{"compound": "BAlNSb", "space_group": "Pmm2", "method": "revPBE", "density of states within about 0.2 eV of the Fermi level [states/eV per atom]": 0.279}
{"compound": "NaHg₂ intermetallic", "space_group": "P6/mmm", "method": "GGA-PBE", "resistivity times mean free path, ρλ (along c) [10⁻¹⁶ Ω m²]": 9.950}